β-Si3N4(0001) substrate with reactive-site densities of 6.0 NH2/nm² and 6.0 NH/nm², reaction N-SiCl3* + NH2 → N-SiCl2(NH2)* + Cl (ligand's substitution by a radical; following N-H* + SiCl4 → N-SiCl3* + HCl; the grafted Si is bonded to one NH of the surface), periodic surface cell, 1.50 nm² / rev-vdW-DF2//r²SCAN+rVV10 (remark: not checked against measurements; the surface has already gained unpaired spins) / pre-reaction adsorption energy, negative when bound: -1.19 eV
unterminated a-Al2O3 slab, etch step CCl4(g) → CCl3 (near the surface, with no covalent bond to it) + Cl (on 1 Al), with the surface's Al-O formed, where the CCl3 is held as a cation (CCl4 breaking its C-Cl bond), supercell cross-section 1.11 nm² / r²SCAN+rVV10 (remark: not checked against measurements; one patch of a glass that a learned potential made) / initial-state adsorption energy Ead (negative for binding): -0.68 eV / product energy relative to the separated reactants: -0.54 eV
unpassivated Re(0001) surface, reaction NH3 → NH2* + H* (dissociative adsorption), periodic surface cell, 1.05 nm² / rev-vdW-DF2//r²SCAN+rVV10 (remark: not checked against measurements) / pre-reaction adsorption energy, negative when bound: -1.10 eV / reaction energy from separated reactants to product: -1.39 eV / reaction energy ΔE, separated reactants → product, at the most favorable site found: -1.47 eV
amorphous InGaZnO4 surface bearing 6.9 OH groups per nm², reaction O-Zr(C5H5)(NMe2)2* + H2O → O-Zr(C5H5)(NMe2)(OH)* + HNMe2 (co-reactant's ligand exchange; following O-H* + ZrCp(NMe2)3 → O-Zr(C5H5)(NMe2)2* + HNMe2; the grafted Zr is bonded to two O of the surface), periodic surface cell, 1.16 nm² / rev-vdW-DF2//r²SCAN+rVV10 (remark: not checked against measurements; one patch of a glass that a learned potential made) / pre-reaction adsorption energy, negative when bound: -0.88 eV / E(separated products) − E(separated reactants): 0.58 eV / overall reaction energy at the best site found, separated reactants to separated products: -0.49 eV / reaction energy from separated reactants to adsorbed products, before desorption: -1.01 eV / desorption energy of the volatile product: 1.59 eV